Simulation summary

| crystal | space group | case | method | remark | result |
|---|---|---|---|---|---|
| YLaMgO$_4$ | I4mm, #107 | - | r2SCAN meta-GGA | doubtful | directional harmonic mean hole mass ⟨1/m$_h$*⟩⁻¹ 1.715 m0 |
| ordered MoS$_{0.5}$Se$_{1.5}$ | - | sheet, in-plane ε$_{xx}$ = ε$_{yy}$ = -1.5% | DFT (PBEsol) | - | directional harmonic mean hole mass ⟨1/m$_h$*⟩⁻¹ 0.702 m0; strain energy E$_s$ 7.058 meV atom⁻¹; average in-plane stress (tensile positive) -2.405 N/m |
| TaGaBa$_4$O$_8$ | C2/m, #12 | +2.4% [100] uniaxial strain | DFT (PBEsol) | doubtful | directional harmonic mean hole mass ⟨1/m$_h$*⟩⁻¹ 3.075 m0 |
| ordered GaTe$_{0.5}$Se$_{0.5}$ | P-6m2, #187 | - | rSCAN | - | directional harmonic mean hole mass ⟨1/m$_h$*⟩⁻¹ 0.212 m0 |